Relaxed structures from a DFT study of atomic I adsorbed on Ni/Si-terminated NiSi(111) precovered with 0.6 iPr-dad per nm²

They can include metastable forms and reference structures, such as a clean host or a free molecule. Learned potentials proposed many of the starting structures, and made any amorphous part.

A slab (C8H16IN2Ni56Si64), relaxed in rev-vdW-DF2 with the first 68 atoms held:
147
Lattice="12.7812 0 0 -2.3901 12.0786 0 0 0 25" pbc="T T F"
Si 12.391 1.375 6
Si 5.402 4.395 6
Si 11.195 7.415 6
Si 4.207 10.434 6
Ni 7.761 0.351 6.214
Ni 0.773 3.371 6.214
Ni 6.566 6.391 6.214
Ni -0.422 9.41 6.214
Si 2.795 2.331 6.349
Si 8.588 5.351 6.349
Si 1.6 8.37 6.349
Si 7.393 11.39 6.349
Si 8.068 2.721 6.425
Si 1.08 5.741 6.425
Si 6.873 8.76 6.425
Si -0.115 11.78 6.425
Ni 10.09 1.681 6.56
Ni 3.102 4.701 6.56
Ni 8.895 7.721 6.56
Ni 1.907 10.74 6.56
Si 5.46 0.657 6.774
Si 11.253 3.677 6.774
Si 4.265 6.697 6.774
Si 10.058 9.716 6.774
Ni 4.741 2.824 7.511
Ni 10.534 5.844 7.511
Ni 3.546 8.863 7.511
Ni 9.339 11.883 7.511
Ni 1.213 1.257 7.78
Ni 7.007 4.277 7.78
Ni 0.018 7.296 7.78
Ni 5.811 10.316 7.78
Si 7.483 0.404 8.517
Si 0.494 3.424 8.517
Si 6.288 6.443 8.517
Si -0.701 9.463 8.517
Ni 8.646 2.4 8.731
Ni 1.658 5.42 8.731
Ni 7.451 8.439 8.731
Ni 0.463 11.459 8.731
Si 10.668 1.36 8.866
Si 3.16 1.75 8.942
Si 3.68 4.379 8.866
Si 8.953 4.77 8.942
Si 9.473 7.399 8.866
Si 1.965 7.789 8.942
Si 2.485 10.419 8.866
Si 7.758 10.809 8.942
Ni 5.182 0.71 9.077
Ni 10.975 3.73 9.077
Ni 3.987 6.749 9.077
Ni 9.78 9.769 9.077
Si 6.345 2.706 9.291
Si -0.643 5.725 9.291
Si 5.15 8.745 9.291
Si -1.838 11.765 9.291
Ni -0.167 1.853 10.028
Ni 5.627 4.873 10.028
Ni -1.362 7.892 10.028
Ni 4.432 10.912 10.028
Ni 9.087 0.286 10.296
Ni 2.099 3.305 10.296
Ni 7.892 6.325 10.296
Ni 0.903 9.345 10.296
Si 8.368 2.453 11.033
Si 1.38 5.472 11.033
Si 7.173 8.492 11.033
Si 0.185 11.512 11.033
Ni 3.728 1.42 11.231
Ni 9.524 4.44 11.234
Ni 2.536 7.488 11.258
Ni 8.335 10.498 11.25
Si 5.752 0.373 11.413
Si 11.538 3.377 11.414
Si 4.543 6.401 11.411
Si 9.824 6.808 11.447
Si 10.336 9.434 11.417
Si 11.042 0.763 11.458
Si 4.031 3.787 11.495
Si 2.848 9.851 11.451
Ni 6.056 2.736 11.576
Ni -0.929 5.749 11.579
Ni 4.859 8.781 11.575
Ni -2.109 11.788 11.579
Si 0.257 7.741 11.733
Si 1.443 1.739 11.776
Si 7.232 4.738 11.793
Si 6.052 10.769 11.764
Ni 0.692 3.911 12.54
Ni 6.484 6.917 12.527
Ni 7.691 0.885 12.583
Ni -0.561 9.96 12.676
Ni 9.948 2.303 12.824
Ni 1.739 11.386 12.84
Ni 2.957 5.358 12.858
Ni 8.743 8.327 12.852
Si 3.39 1.375 13.626
Si 9.175 4.324 13.637
Si 8.014 10.403 13.637
Ni 11.565 0.419 13.686
Ni 4.515 3.473 13.724
Ni 10.29 6.425 13.662
Si 2.251 7.4 13.674
Ni 3.307 9.494 13.672
Ni -0.099 7.502 13.894
Si 5.258 8.378 13.937
Ni 5.643 10.654 13.933
Ni 1.063 1.719 13.964
Si 6.455 2.349 13.958
Si 11.862 2.804 14.031
Ni 6.837 4.619 13.989
Si -0.615 5.261 13.984
Si 4.913 5.854 14.02
Si 10.724 8.685 13.983
Si -1.525 11.583 14.016
Si 3.695 11.884 13.95
Si 9.335 0.522 14.208
Si 8.084 6.522 14.222
Si 1.086 9.544 14.208
Si 2.305 3.59 14.255
N 10.751 9.346 15.603
C -1.502 10.67 15.844
H 2.976 10.074 16.036
N 0.905 10.156 15.967
H 9.746 7.692 16.298
H 8.136 9.595 16.406
C -0.164 10.777 16.407
H -2.197 11.293 16.431
I 8.904 0.904 16.678
C 10.082 8.657 16.725
H 4.655 0.309 16.797
C 2.166 10.208 16.775
H 2.053 8.067 17.158
C 8.841 9.398 17.229
H -0.024 11.482 17.235
H -0.855 7.774 17.463
C 2.394 11.537 17.484
C 2.188 9.006 17.716
H 9.094 10.361 17.701
C 11.067 8.342 17.849
H 3.431 11.561 17.847
H 8.323 8.787 17.982
H 3.157 8.961 18.235
H -1.341 9.267 18.322
H 1.736 11.676 18.356
H 1.389 9.081 18.47
H 10.574 7.747 18.632

A slab (C8H16IN2Ni56Si64), relaxed in rev-vdW-DF2 with the first 68 atoms held:
147
Lattice="12.7812 0 0 -2.3901 12.0786 0 0 0 25" pbc="T T F"
Si 12.391 1.375 6
Si 5.402 4.395 6
Si 11.195 7.415 6
Si 4.207 10.434 6
Ni 7.761 0.351 6.214
Ni 0.773 3.371 6.214
Ni 6.566 6.391 6.214
Ni -0.422 9.41 6.214
Si 2.795 2.331 6.349
Si 8.588 5.351 6.349
Si 1.6 8.37 6.349
Si 7.393 11.39 6.349
Si 8.068 2.721 6.425
Si 1.08 5.741 6.425
Si 6.873 8.76 6.425
Si -0.115 11.78 6.425
Ni 10.09 1.681 6.56
Ni 3.102 4.701 6.56
Ni 8.895 7.721 6.56
Ni 1.907 10.74 6.56
Si 5.46 0.657 6.774
Si 11.253 3.677 6.774
Si 4.265 6.697 6.774
Si 10.058 9.716 6.774
Ni 4.741 2.824 7.511
Ni 10.534 5.844 7.511
Ni 3.546 8.863 7.511
Ni 9.339 11.883 7.511
Ni 1.213 1.257 7.78
Ni 7.007 4.277 7.78
Ni 0.018 7.296 7.78
Ni 5.811 10.316 7.78
Si 7.483 0.404 8.517
Si 0.494 3.424 8.517
Si 6.288 6.443 8.517
Si -0.701 9.463 8.517
Ni 8.646 2.4 8.731
Ni 1.658 5.42 8.731
Ni 7.451 8.439 8.731
Ni 0.463 11.459 8.731
Si 10.668 1.36 8.866
Si 3.16 1.75 8.942
Si 3.68 4.379 8.866
Si 8.953 4.77 8.942
Si 9.473 7.399 8.866
Si 1.965 7.789 8.942
Si 2.485 10.419 8.866
Si 7.758 10.809 8.942
Ni 5.182 0.71 9.077
Ni 10.975 3.73 9.077
Ni 3.987 6.749 9.077
Ni 9.78 9.769 9.077
Si 6.345 2.706 9.291
Si -0.643 5.725 9.291
Si 5.15 8.745 9.291
Si -1.838 11.765 9.291
Ni -0.167 1.853 10.028
Ni 5.627 4.873 10.028
Ni -1.362 7.892 10.028
Ni 4.432 10.912 10.028
Ni 9.087 0.286 10.296
Ni 2.099 3.305 10.296
Ni 7.892 6.325 10.296
Ni 0.903 9.345 10.296
Si 8.368 2.453 11.033
Si 1.38 5.472 11.033
Si 7.173 8.492 11.033
Si 0.185 11.512 11.033
Ni 3.733 1.421 11.238
Ni 2.545 7.458 11.214
Ni 9.525 4.469 11.256
Ni 8.321 10.499 11.268
Si 5.745 0.349 11.428
Si 11.54 3.395 11.408
Si 4.035 3.786 11.445
Si 4.546 6.409 11.409
Si 10.34 9.43 11.413
Si 11.029 0.786 11.46
Si 9.835 6.83 11.456
Si 2.845 9.807 11.487
Ni 6.063 2.723 11.581
Ni -0.929 5.77 11.58
Ni 4.873 8.765 11.574
Ni -2.13 11.799 11.574
Si 7.245 4.719 11.733
Si 1.44 1.723 11.792
Si 0.266 7.761 11.787
Si 6.035 10.785 11.758
Ni 0.694 3.903 12.537
Ni -0.491 9.939 12.535
Ni 7.675 0.895 12.581
Ni 6.426 6.936 12.674
Ni 9.954 2.347 12.827
Ni 2.95 5.306 12.846
Ni 8.734 8.371 12.85
Ni 1.748 11.346 12.846
Si 3.385 1.308 13.634
Si 2.251 7.381 13.611
Ni 11.503 0.443 13.683
Ni 4.497 3.406 13.66
Si 9.239 4.375 13.673
Ni 10.3 6.477 13.674
Ni 3.372 9.481 13.722
Si 7.963 10.431 13.657
Ni 6.887 4.497 13.894
Si -0.526 5.365 13.948
Ni 5.645 10.769 13.936
Si -1.732 11.392 13.934
Ni 1.043 1.59 13.985
Si 6.38 2.26 13.999
Si 11.895 2.828 14.02
Si 4.921 5.67 13.979
Ni -0.141 7.638 13.967
Si 5.448 8.551 14.013
Si 10.707 8.868 13.968
Si 3.662 11.87 14.025
Si 9.307 0.616 14.223
Si 2.29 3.501 14.231
Si 8.079 6.525 14.203
Si 1.128 9.527 14.24
N 4.974 6.317 15.605
C 5.497 7.645 15.844
N 7.901 7.125 15.967
H 9.972 7.05 16.028
H 3.996 4.65 16.303
H 2.356 6.527 16.403
C 6.836 7.753 16.407
H 4.802 8.264 16.435
I 8.903 1.023 16.692
C 4.316 5.621 16.729
C 9.162 7.156 16.773
H 9.259 9.334 16.867
H 9.054 5 17.086
C 3.062 6.345 17.227
H 6.977 8.458 17.235
H 6.17 4.764 17.474
C 9.387 8.461 17.526
C 9.194 5.921 17.672
H 3.302 7.311 17.698
C 5.304 5.324 17.855
H 10.422 8.47 17.896
H 2.552 5.726 17.982
H 10.168 5.859 18.178
H 5.664 6.254 18.326
H 8.404 5.971 18.438
H 8.726 8.571 18.399
H 4.817 4.725 18.64

A slab (C8H16IN2Ni56Si64), relaxed in rev-vdW-DF2 with the first 68 atoms held:
147
Lattice="12.7812 0 0 -2.3901 12.0786 0 0 0 25" pbc="T T F"
Si 12.391 1.375 6
Si 5.402 4.395 6
Si 11.195 7.415 6
Si 4.207 10.434 6
Ni 7.761 0.351 6.214
Ni 0.773 3.371 6.214
Ni 6.566 6.391 6.214
Ni -0.422 9.41 6.214
Si 2.795 2.331 6.349
Si 8.588 5.351 6.349
Si 1.6 8.37 6.349
Si 7.393 11.39 6.349
Si 8.068 2.721 6.425
Si 1.08 5.741 6.425
Si 6.873 8.76 6.425
Si -0.115 11.78 6.425
Ni 10.09 1.681 6.56
Ni 3.102 4.701 6.56
Ni 8.895 7.721 6.56
Ni 1.907 10.74 6.56
Si 5.46 0.657 6.774
Si 11.253 3.677 6.774
Si 4.265 6.697 6.774
Si 10.058 9.716 6.774
Ni 4.741 2.824 7.511
Ni 10.534 5.844 7.511
Ni 3.546 8.863 7.511
Ni 9.339 11.883 7.511
Ni 1.213 1.257 7.78
Ni 7.007 4.277 7.78
Ni 0.018 7.296 7.78
Ni 5.811 10.316 7.78
Si 7.483 0.404 8.517
Si 0.494 3.424 8.517
Si 6.288 6.443 8.517
Si -0.701 9.463 8.517
Ni 8.646 2.4 8.731
Ni 1.658 5.42 8.731
Ni 7.451 8.439 8.731
Ni 0.463 11.459 8.731
Si 10.668 1.36 8.866
Si 3.16 1.75 8.942
Si 3.68 4.379 8.866
Si 8.953 4.77 8.942
Si 9.473 7.399 8.866
Si 1.965 7.789 8.942
Si 2.485 10.419 8.866
Si 7.758 10.809 8.942
Ni 5.182 0.71 9.077
Ni 10.975 3.73 9.077
Ni 3.987 6.749 9.077
Ni 9.78 9.769 9.077
Si 6.345 2.706 9.291
Si -0.643 5.725 9.291
Si 5.15 8.745 9.291
Si -1.838 11.765 9.291
Ni -0.167 1.853 10.028
Ni 5.627 4.873 10.028
Ni -1.362 7.892 10.028
Ni 4.432 10.912 10.028
Ni 9.087 0.286 10.296
Ni 2.099 3.305 10.296
Ni 7.892 6.325 10.296
Ni 0.903 9.345 10.296
Si 8.368 2.453 11.033
Si 1.38 5.472 11.033
Si 7.173 8.492 11.033
Si 0.185 11.512 11.033
Ni 3.733 1.421 11.238
Ni 2.545 7.458 11.214
Ni 9.525 4.469 11.256
Ni 8.321 10.499 11.268
Si 5.745 0.349 11.428
Si 11.54 3.395 11.408
Si 4.035 3.786 11.446
Si 4.546 6.408 11.41
Si 10.34 9.43 11.413
Si 11.029 0.787 11.46
Si 9.835 6.83 11.456
Si 2.845 9.808 11.487
Ni 6.063 2.723 11.581
Ni -0.929 5.77 11.58
Ni 4.873 8.765 11.574
Ni -2.13 11.799 11.574
Si 7.245 4.719 11.733
Si 1.44 1.723 11.792
Si 0.266 7.761 11.787
Si 6.035 10.785 11.758
Ni 0.694 3.903 12.537
Ni -0.491 9.939 12.535
Ni 7.675 0.895 12.581
Ni 6.426 6.936 12.674
Ni 9.955 2.347 12.827
Ni 2.951 5.306 12.846
Ni 1.748 11.346 12.846
Ni 8.734 8.371 12.85
Si 3.386 1.309 13.633
Si 2.252 7.381 13.61
Ni 11.504 0.443 13.683
Ni 4.496 3.408 13.662
Si 9.238 4.375 13.672
Ni 10.3 6.476 13.674
Ni 3.373 9.482 13.722
Si 7.963 10.431 13.657
Ni 6.886 4.498 13.894
Si -0.526 5.365 13.948
Ni 5.645 10.771 13.936
Si -1.732 11.392 13.935
Ni 1.043 1.591 13.985
Si 6.379 2.261 13.999
Si 11.896 2.828 14.02
Si 4.921 5.671 13.982
Ni -0.141 7.638 13.967
Si 5.45 8.553 14.012
Si 10.707 8.868 13.969
Si 3.662 11.871 14.025
Si 9.308 0.617 14.223
Si 2.29 3.502 14.231
Si 8.079 6.524 14.203
Si 1.128 9.528 14.24
N 4.973 6.322 15.607
C 5.499 7.649 15.844
H 9.973 7.048 16.03
N 7.902 7.123 15.967
H 3.997 4.656 16.311
H 2.349 6.525 16.392
C 6.839 7.753 16.407
H 4.806 8.27 16.435
I 8.904 1.025 16.692
C 4.312 5.631 16.732
C 9.162 7.144 16.775
H 9.264 9.321 16.895
H 9.052 4.985 17.063
C 3.054 6.354 17.22
H 6.98 8.455 17.238
H 6.165 4.785 17.491
C 9.387 8.44 17.544
C 9.193 5.899 17.66
H 3.288 7.326 17.682
C 5.295 5.344 17.865
H 10.42 8.442 17.919
H 2.545 5.742 17.98
H 10.168 5.83 18.164
H 5.649 6.279 18.332
H 8.403 5.94 18.426
H 8.722 8.541 18.416
H 4.806 4.748 18.651

A slab (C8H16IN2Ni56Si64), relaxed in rev-vdW-DF2 with the first 68 atoms held:
147
Lattice="12.7812 0 0 -2.3901 12.0786 0 0 0 25" pbc="T T F"
Si 12.391 1.375 6
Si 5.402 4.395 6
Si 11.195 7.415 6
Si 4.207 10.434 6
Ni 7.761 0.351 6.214
Ni 0.773 3.371 6.214
Ni 6.566 6.391 6.214
Ni -0.422 9.41 6.214
Si 2.795 2.331 6.349
Si 8.588 5.351 6.349
Si 1.6 8.37 6.349
Si 7.393 11.39 6.349
Si 8.068 2.721 6.425
Si 1.08 5.741 6.425
Si 6.873 8.76 6.425
Si -0.115 11.78 6.425
Ni 10.09 1.681 6.56
Ni 3.102 4.701 6.56
Ni 8.895 7.721 6.56
Ni 1.907 10.74 6.56
Si 5.46 0.657 6.774
Si 11.253 3.677 6.774
Si 4.265 6.697 6.774
Si 10.058 9.716 6.774
Ni 4.741 2.824 7.511
Ni 10.534 5.844 7.511
Ni 3.546 8.863 7.511
Ni 9.339 11.883 7.511
Ni 1.213 1.257 7.78
Ni 7.007 4.277 7.78
Ni 0.018 7.296 7.78
Ni 5.811 10.316 7.78
Si 7.483 0.404 8.517
Si 0.494 3.424 8.517
Si 6.288 6.443 8.517
Si -0.701 9.463 8.517
Ni 8.646 2.4 8.731
Ni 1.658 5.42 8.731
Ni 7.451 8.439 8.731
Ni 0.463 11.459 8.731
Si 10.668 1.36 8.866
Si 3.16 1.75 8.942
Si 3.68 4.379 8.866
Si 8.953 4.77 8.942
Si 9.473 7.399 8.866
Si 1.965 7.789 8.942
Si 2.485 10.419 8.866
Si 7.758 10.809 8.942
Ni 5.182 0.71 9.077
Ni 10.975 3.73 9.077
Ni 3.987 6.749 9.077
Ni 9.78 9.769 9.077
Si 6.345 2.706 9.291
Si -0.643 5.725 9.291
Si 5.15 8.745 9.291
Si -1.838 11.765 9.291
Ni -0.167 1.853 10.028
Ni 5.627 4.873 10.028
Ni -1.362 7.892 10.028
Ni 4.432 10.912 10.028
Ni 9.087 0.286 10.296
Ni 2.099 3.305 10.296
Ni 7.892 6.325 10.296
Ni 0.903 9.345 10.296
Si 8.368 2.453 11.033
Si 1.38 5.472 11.033
Si 7.173 8.492 11.033
Si 0.185 11.512 11.033
Ni 3.733 1.421 11.238
Ni 2.545 7.458 11.213
Ni 9.525 4.469 11.257
Ni 8.321 10.499 11.267
Si 5.745 0.349 11.428
Si 11.54 3.395 11.408
Si 4.035 3.786 11.445
Si 4.546 6.409 11.409
Si 10.34 9.43 11.412
Si 11.029 0.787 11.46
Si 9.835 6.83 11.457
Si 2.845 9.808 11.487
Ni 6.063 2.723 11.581
Ni -0.929 5.771 11.581
Ni 4.873 8.765 11.574
Ni -2.13 11.799 11.574
Si 7.245 4.719 11.734
Si 1.44 1.723 11.792
Si 0.266 7.761 11.787
Si 6.035 10.785 11.758
Ni 0.694 3.903 12.537
Ni -0.49 9.939 12.534
Ni 7.675 0.895 12.582
Ni 6.426 6.936 12.675
Ni 9.954 2.348 12.828
Ni 2.95 5.306 12.845
Ni 8.734 8.372 12.849
Ni 1.748 11.346 12.846
Si 3.385 1.308 13.634
Si 2.251 7.381 13.61
Ni 11.503 0.443 13.683
Ni 4.497 3.407 13.66
Si 9.238 4.376 13.674
Ni 10.299 6.477 13.676
Ni 3.371 9.482 13.722
Si 7.963 10.431 13.656
Ni 6.887 4.499 13.896
Si -0.527 5.364 13.949
Ni 5.645 10.77 13.936
Si -1.732 11.391 13.934
Ni 1.043 1.59 13.984
Si 6.381 2.262 13.998
Si 11.895 2.828 14.02
Si 4.92 5.67 13.98
Ni -0.141 7.637 13.967
Si 5.445 8.551 14.012
Si 10.708 8.868 13.965
Si 3.661 11.871 14.024
Si 9.307 0.616 14.223
Si 2.29 3.501 14.23
Si 8.079 6.528 14.206
Si 1.127 9.528 14.241
N 4.973 6.316 15.606
C 5.491 7.646 15.845
H 9.967 7.045 16.033
N 7.897 7.137 15.966
H 4.004 4.645 16.308
H 2.344 6.503 16.384
C 6.829 7.761 16.404
H 4.794 8.264 16.434
I 8.903 1.02 16.693
C 4.311 5.622 16.729
C 9.158 7.187 16.773
H 9.263 9.367 16.78
H 9.032 5.047 17.173
C 3.048 6.338 17.214
H 6.968 8.472 17.229
H 6.168 4.786 17.494
C 9.392 8.52 17.472
C 9.178 5.99 17.721
H 3.276 7.312 17.674
H 10.429 8.541 17.837
C 5.293 5.341 17.866
H 2.541 5.724 17.973
H 10.151 5.942 18.231
H 5.642 6.278 18.332
H 8.736 8.668 18.344
H 8.387 6.078 18.482
H 4.805 4.743 18.65
